Calculated properties

TASK run on an O vacancy near the interface of amorphous Al2O3 on amorphous InGa3Zn2O8, 4.0 Å into the amorphous InGa3Zn2O8 from interface 1, at a site bonded to 2 Ga + 1 In (remark: one site in one model; a metastable level in HSE06; the glass itself may hold the carrier; a nearby site is lower; a lower state of another sort isn't counted; not converged with the cell's size; a lower structure may be missing; the same calculation in HSE06 missed its lab check) finished: Et − Ev (+2/+1), a-InGa3Zn2O8 = 1.93 eV
HISS run on V_O with added H near the a-HfO2/a-InGa3Zn2O8 interface, 0.7 Å into the amorphous InGa3Zn2O8 from interface 1 (remark: one site in one model; one charge is only metastable; the passivant doesn't stay bonded at the defect; its depth differs with its charge; the same calculation in HSE06 missed its lab check) finished: Et − Ev (+3/+2), a-InGa3Zn2O8 = 5.10 eV